Calculated properties

crystal & symmetry & system & theory & result \\
\hline
face-centered tetragonal indium & - & - & rMS-RPBEl & mean density of states in a window of roughly ±0.4 eV centred on E$_F$ 0.406 states/eV per atom \\
intermetallic TaMo & P4mm & point defect N$_{i}^{0}$, 24-atom cell & TASK & mean density of states in a window of roughly ±0.4 eV centred on E$_F$ 0.489 states/eV per atom \\
NbMo3S3Se5 & Cm & Br substituting for Se (site 3 of 5), 1 in 10 & mBEEF & mean density of states in a window of roughly ±0.4 eV centred on E$_F$ 0.329 states/eV per atom \\
intermetallic Ti$_2$Ru & Cmcm & point defect Vac$_{Ru}^{0}$, 36-atom cell & PBEsol & mean density of states in a window of roughly ±0.4 eV centred on E$_F$ 0.870 states/eV per atom \\
platinum telluride (PtTe) & R$\bar{3}$m & point defect Re$_{Pt}$, 1 in 14 & rVV10 & mean density of states in a window of roughly ±0.4 eV centred on E$_F$ 0.532 states/eV per atom \\
manganese mercury telluride (MnHgTe$_2$) & R$\bar{3}$m & - & SOGGA & mean density of states in a window of roughly ±0.4 eV centred on E$_F$ 0.521 states/eV per atom; DOS spin polarization near E$_F$ 1.43 %; maximum site-projected spin moment 3.206 Bohr magnetons \\
Ti$_5$Ge$_3$N & P6$_3$/mcm & point defect O$_{i}^{0}$, 36-atom cell & r2SCAN & mean density of states in a window of roughly ±0.4 eV centred on E$_F$ 0.495 states/eV per atom \\
MnCo4Ga3 & R-3m & Ge substituting for Ga (14-fold site), 1 in 12 & OFR2 & mean density of states in a window of roughly ±0.4 eV centred on E$_F$ 0.583 states/eV per atom; total spin moment per cell 20.49 Bohr magnetons; maximum site-projected spin moment 3.073 Bohr magnetons \\
HfWTi2O8 & Cmmm & - & MS-B86bl & mean density of states in a window of roughly ±0.4 eV centred on E$_F$ 0.522 states/eV per atom \\
Sc2Co3Ga & P63/mmc & - & r2SCAN & mean density of states in a window of roughly ±0.4 eV centred on E$_F$ 0.650 states/eV per atom; DOS spin polarization near E$_F$ -27.65 %; maximum site-projected spin moment 1.684 Bohr magnetons \\
intermetallic HfZr$_{12}$Al$_3$ & P4/mmm & point defect Vac$_{Zr}^{0}$ (site 1 of 5), 32-atom cell & rMS-RPBEl & mean density of states in a window of roughly ±0.4 eV centred on E$_F$ 1.057 states/eV per atom \\
intermetallic YPdZn$_4$ & F$\bar{4}$3m & point defect Zr$_{Y}$, 1 in 4 & vdW-DF-cx & mean density of states in a window of roughly ±0.4 eV centred on E$_F$ 0.534 states/eV per atom \\
cesium palladium copper chloride (Cs$_2$PdCuCl$_6$) & I4/mmm & point defect Br$_{Cl}$ (next to 1 Cu), 1 in 24 & HSE06 & mean density of states in a window of roughly ±0.4 eV centred on E$_F$ 0.199 states/eV per atom \\
intermetallic W$_5$Mo & P4/mmm & - & r2SCAN & mean density of states in a window of roughly ±0.4 eV centred on E$_F$ 0.447 states/eV per atom \\
scandium iron telluride (Sc$_6$FeTe$_2$) & P$\bar{6}$2m & point defect Mn$_{Fe}$, 16.7% Mn & r2SCAN & mean density of states in a window of roughly ±0.4 eV centred on E$_F$ 0.782 states/eV per atom; DOS spin polarization near E$_F$ 7.69 %; total spin moment per cell 9.511 Bohr magnetons; maximum site-projected spin moment 2.808 Bohr magnetons \\
intermetallic RhNiCuZn & F$\bar{4}$3m & point defect Mn$_{Cu}$, 1 in 8 & AM05 & mean density of states in a window of roughly ±0.4 eV centred on E$_F$ 1.179 states/eV per atom; DOS spin polarization near E$_F$ -3.44 %; total spin moment per cell 5.508 Bohr magnetons; maximum site-projected spin moment 3.175 Bohr magnetons \\
Ti4Zn & I4/mmm & neutral Ti vacancy (next to 12 Ti), 25-atom cell & r2SCAN+D3(BJ) & mean density of states in a window of roughly ±0.4 eV centred on E$_F$ 1.118 states/eV per atom \\
Pt2Si3 & P63/mmc & Rh substituting for Si (6-fold site), 16.7% Rh & r2SCAN & mean density of states in a window of roughly ±0.4 eV centred on E$_F$ 0.370 states/eV per atom \\
1T-TiSe2 & P-3m1 & Mg substituting for Ti, 1 in 9 & vdW-DF2 & mean density of states in a window of roughly ±0.4 eV centred on E$_F$ 0.297 states/eV per atom \\
Ca4Ag3Bi8 & P-4m2 & neutral Ca vacancy (11-fold site), 30-atom cell & r2SCAN & mean density of states in a window of roughly ±0.4 eV centred on E$_F$ 0.485 states/eV per atom \\
intermetallic Ta$_3$Ru$_4$Cu & Pmmm & point defect B$_{i}^{0}$, 32-atom cell & LDA & mean density of states in a window of roughly ±0.4 eV centred on E$_F$ 0.571 states/eV per atom \\
intermetallic La$_3$NiIn$_5$ & P31m & point defect Sn$_{In}$ (9-fold site), 1 in 15 & r2SCAN & mean density of states in a window of roughly ±0.4 eV centred on E$_F$ 0.504 states/eV per atom \\
La2YPt2 & P4/mbm & neutral O interstitial, 30-atom cell & HSE06 & mean density of states in a window of roughly ±0.4 eV centred on E$_F$ 0.719 states/eV per atom \\
intermetallic CaMg$_2$Pt & Pnma & point defect Ca$_{Pt}^{0}$, 32-atom cell & HSE06 & mean density of states in a window of roughly ±0.4 eV centred on E$_F$ 0.419 states/eV per atom \\